First-principles data

SiOₓ (amorphous, x = 1.75, cell formula Si40O70), reaction Si-Si + NH3 → Si-NH2 + H-Si of one molecule with one Si-Si bond, attack at Si bearing 3 O and 1 Si, leaving Si bearing 3 O and 1 Si at 107°, 110° and 112° to the reacting bond, one 2.37 Å bond chosen for low transition-state energy by r²SCAN+rVV10 (remark: the glass is a bond-switching model) -> zero-point energy correction to the pre-reaction complex energy (relative to the free gas and the empty glass) 0.11 eV, ZPE of the transition state minus that of the free gas and the empty glass 0.03 eV, ZPE correction to ΔE_rxn (relative to the separated gas molecule and glass) 0.04 eV